Nb2TaHfN4 (space group P3m1), (11-20) face, slab thickness = 7.5 Å
functional: DFT-PBEsol
DOS near EF (about ±0.2 eV): 0.614 states/eV per atom

CdCaBr4 (space group P2/m), 2D sheet, 3L
functional: r²SCAN+D3(BJ)-ATM
electron affinity (EA): 3.9 eV

FeCo2Ni2 (space group C2/m)
functional: DFT-PBEsol
net magnetic moment μ: 1.4 μB per atom

Nb4TaN5 (space group Amm2)
functional: DFT-PBEsol
DOS near EF (about ±0.4 eV): 0.118 states/eV per atom

α-ThSi2-type lanthanum disilicide (space group I41/amd), neutral lanthanum vacancy, 30 atoms per supercell
functional: r²SCAN+SOC
DOS near EF (about ±0.4 eV): 0.409 states/eV per atom

wurtzite zinc selenide (space group P63mc), bismuth at the selenium position, (0001)-oriented, in-plane biaxial strain of +0.75%, 1 of 18 sites doped
functional: DFT-HSE06
calculated gap between the highest occupied and lowest unoccupied levels: 0.289 eV

Au2RbK (space group Fm-3m), (110) face, slab thickness = 14.5 Å
functional: DFT-PBE
IP: 3.4 eV

Al3PAs2 (space group Cc), (010) face, slab thickness = 11.9 Å
functional: DFT-PBE
electron affinity (EA): 4.5 eV

PdNiSi2 (space group P21/m)
functional: DFT (LDA)
ΔHf: -0.6 eV per atom

Ni3Fe2 (space group C2/m), (100) face, slab thickness = 7.2 Å
functional: EAM (force field)
surface formation energy: 1.7 J m⁻²

AlGaSbP (space group Cm)
functional: DFT-PBEsol
average volume per atom: 24 A^3/atom

rock-salt YSe (space group Fm-3m), P substituting for Se, 1 in 16
functional: DFT-PBE
DOS near EF (about ±0.4 eV): 0.507 states/eV per atom